Simulation summary

r²SCAN predicts that an O atom (neighbours Zn at 1.88 Å (which has 3 O), Zn at 2.02 Å (4 O), In at 2.18 Å (5 O), Zn at 2.19 Å (4 O); 2.6 Å from the defect) at an O vacancy (charge +1; the missing O was bonded to 2 In and 2 Zn; nearest metals In at 2.0 Å, Zn at 2.0 Å, In at 2.5 Å, Zn at 2.6 Å and Zn at 3.5 Å) in amorphous In-Ga-Zn oxide (In:Ga:Zn = 1:1:2) (remark: not checked against measurements; a learned potential made the glass; this form is never the stable one in HSE06) has an A$_{iso}$(¹⁷O) of -23.1 MHz, a principal value of A(¹⁷O) with the smallest magnitude of -15.3 MHz, an intermediate-magnitude ¹⁷O A-tensor principal component of -15.4 MHz and an oxygen-17 principal hyperfine parameter A of largest magnitude of -38.6 MHz.
harmonic transition-state theory on r2SCAN+rVV10//rev-vdW-DF2 predicts that scission of surface-bound CH$_2$NC into surface-bound CH$_2$ and CN on Mo(110) (remark: the same calculation in rev-vdW-DF2 missed its lab check on barriers) has a log10(k$_f$/s⁻¹) at 200 °C of 7.0, a log10(k$_f$/s⁻¹) at 300 °C of 8.1, a log10(k$_f$/s⁻¹) at 400 °C of 8.8 and a log₁₀(k_−1/s⁻¹), reverse step, per site with θ = 1 for each reacting adsorbate, T = 300 °C of -5.7.
r2SCAN+rVV10 gives the reaction O(g) → O(surface) on initially bare TiN(100), after adsorbing 2.8 O per nm² (0.71 nm² cell) (remark: not checked against measurements; a rebuilt layer, which a real surface needn't reach) an average reaction energy from zero to this coverage of -5.96 eV.
r2SCAN+rVV10 gives gadolinium- and titanium-doped Pca2_1 HfO$_2$ with the two dopants on 12.5% and 6.25% of the cation sites respectively and 3.12% of the O sites vacant for charge compensation (all stresses relaxed to zero, one SQS model Hf$_{26}$Gd$_4$Ti$_2$O$_{62}$, homogeneous (not domain-wall) switching with polar and spacer layers swapped) (remark: the polar phase is strongly distorted; 4f levels left out) a volume per cation at the transition state of 33.89 Å3 and a calculated band gap E$_g$ (at the transition state) of 3.34 eV.